compound & symmetry & case & method & Eb (energy released on pairing) for (Ga_{Si}–Mg_{Si}) (q = 0) from Ga_{Si} (q = -1) + Mg_{Si} (q = +1) [eV] & Eb (energy released on pairing) for (Ga_{Si}–Mg_{Si}) (q = -1) from Ga_{Si} (q = -1) + Mg_{Si} (q = 0) [eV] & Eb (energy released on pairing) for (Ga_{Si}–Mg_{Si}) (q = -2) from Ga_{Si} (q = -1) + Mg_{Si} (q = -1) [eV] & Eb (energy released on pairing) for (Ga_{Si}–Mg_{Si}) (q = -3) from Ga_{Si} (q = -1) + Mg_{Si} (q = -2) [eV] \\
\hline
4H-SiC & No. 186 & Ga–Mg complex (Ga_{Si}–Mg_{Si}) & HSE06 & 0.42 & 0.08 & -0.29 & -1.01 \\